formula & symmetry & case & method & remark & result \\
\hline
HgMg3Se4 & P-43m & - & PBEsol & - & orientationally averaged electronic relative permittivity ε_r,∞ 6.132; long-wavelength refractive index n_∞ averaged over polarisation directions 2.476; signed birefringence (n_ε − n_ω) 0.000 \\
Sn4Mg2Sr & P-1 & neutral missing Sr atom, 28 atoms/cell & PBEsol & - & N(E) within ~0.4 eV of E_F 0.386 states/eV per atom \\
Co8MoNb2Ta & Cm & - & r²SCAN & - & N(E) within ~0.4 eV of E_F 1.032 states/eV per atom; spin polarization near the Fermi level -9.15 %; maximum site-projected spin moment 1.735 μ_B \\
CrF5 & Pbcm & substitutional Ta impurity at the Cr site, 1 of 4 replaced & optB88-vdW & doubtful: it includes the strain energy of another functional's geometry & ΔE_sub -5.9 eV \\